{"formula": "Au2In5", "sg": "C2/m", "xc": "HSE06", "DOS near EF (about ±0.2 eV) [states/eV per atom]": 0.316}
{"formula": "Ti3MoPb2", "sg": "Cmmm", "xc": "PBEsol", "DOS near EF (about ±0.2 eV) [states/eV per atom]": 0.804, "shear modulus (VRH average) [GPa]": 52.30, "Hill Young's modulus EH [GPa]": 137.9, "νH": 0.318, "longitudinal sound velocity vl (polycrystalline) [km/s]": 4.432, "polycrystalline shear wave velocity [km/s]": 2.288}
{"formula": "Ca2Pd2GaSn3", "sg": "Cm", "xc": "PBEsol", "DOS near EF (about ±0.2 eV) [states/eV per atom]": 0.368}
{"formula": "CeNi₂In intermetallic", "sg": "Fm-3m", "xc": "r2SCAN", "DOS near EF (about ±0.2 eV) [states/eV per atom]": 1.272, "mean carrier speed at the Fermi energy [10⁵ m/s]": 2.873}